First-principles data

* AgLa3SiS7 [No. 173]: r²SCAN directional harmonic mean hole mass ⟨1/m_h*⟩⁻¹ 1.287 m₀